C12H13BN8 [P2_1, #4] by r2SCAN+rVV10 => energy above hull 185 meV/atom, cohesive energy 5.02 eV/atom, density 1.48 g/cm³
ordered MgTa0.75Nb0.25N2 [R-3m, #166] by r²SCAN => width of hyperbolic range 0.94 eV, mean interband ε2 from 800 to 2500 nm 0.65
TlCsSbF5 [Cmcm, #63] by r²SCAN => mean Bader basin volume (Cs) 33.2 Å³, mean Bader basin volume (Tl) 30.6 Å³, mean Bader basin volume (Sb) 20.8 Å³, mean Bader basin volume (F) 15.8 Å³
Pd3MgLi2O8 [R-3m, #166] by r²SCAN => field gradient Vzz (Li) 0.144 ×10²¹ V/m², field gradient's asymmetry (Li) 0.00, quadrupole coupling size (Li) 0.140 MHz, highest NQR line (Li) 0.070 MHz, field gradient Vzz (Mg) -0.89 ×10²¹ V/m², field gradient's asymmetry (Mg) 0.00